Computed values

the Ru-Ir compound Ru5Ir (P-6m2, no. 187) (uniaxial ε_[1-100] = +2.4%, ε⊥ = 0) was studied in DFT-LDA (remark: doubtful: the k-mesh, or the interpolation on it, may be too coarse), where its density of states within about 0.2 eV of the Fermi level equals 0.827 states/eV per atom.
Within rev-vdW-DF2, Ru3Mo (Pmmm) is found to have a density of states within about 0.2 eV of the Fermi level of 0.997 states/eV per atom.
the Ti-Co-Al compound TiCo2Al (P4/mmm, no. 123) (uniaxially strained by -1.6% along [001]) was studied in SCAN, where its density of states within about 0.2 eV of the Fermi level equals 0.657 states/eV per atom and its mean Fermi velocity equals 3.079 10⁵ m/s.
the strontium titanium ruthenium silicide SrTiRu2Si2 (P4mm, no. 99) was studied in DFT (PBE), where its density of states within about 0.2 eV of the Fermi level equals 0.680 states/eV per atom.